First-principles data

formula & system & method & remark & log10(k/s⁻¹) for barrier crossing from the adsorbed state at 25 °C & log10(k/s⁻¹) for barrier crossing from the adsorbed state at 250 °C & log10(k/s⁻¹) for barrier crossing from the adsorbed state at 600 °C \\
\hline
OH-terminated SiO$_2$(101) (α-cristobalite, single silanols, 4.9 OH nm⁻²) & etch step (*O)3Si(NH2) + HCl(g) → (*O)2SiCl(NH2) + *OH (HCl breaking the Si-O back bond), in-plane cell area of 1.63 nm² & transition-state theory on r²SCAN+rVV10 & this method missed its lab check on barriers; a higher saddle may lie on the way; a proton is already shared or passed in the adsorbed state & -20.1 & -6.0 & 1.6 \\